- In1 Nb6 Ta1 (space group #200): DFT (r2SCAN) mean density of states in a window of roughly ±0.4 eV centred on E_F 0.934 states/eV per atom
- (101̄0)-oriented C1 Nb2 surface (space group #164), film thickness 13.5 Å: DFT (PBEsol) E_vac − E_F 3.36 eV
- Fe1 La2 O6 Sn1 (space group #148): HSEsol (remark: not the ground state) computed bandgap 2.71 eV
- As2 Hf3 Sb2 Zr1 (space group #156): DFT (r2SCAN) unit cell dimension a 3.913 Å, c lattice constant 13.18 Å
- (101̄0)-oriented Al2 Co3 Mo3 surface (space group #155), film thickness 8.0 Å: SOGGA E_vac − E_F 4.51 eV
- Cu4 P2 Y1 (space group #136): OFR2 (remark: doubtful: it includes the strain energy of another functional's geometry) E_form -0.57 eV atom⁻¹
- Ge1 Si5 (space group #3): GFN1-xTB (tight binding) computed largest gap near E_F 0.262 eV, computed gap between the highest occupied and lowest unoccupied levels 0.262 eV
- Ag1 Rb1 Se2 Zn1 (space group #12), Ni incorporated on the Ag sublattice, substitution level 1/6: PET-OMat-S (machine-learned potential) substitution energy 0.99 eV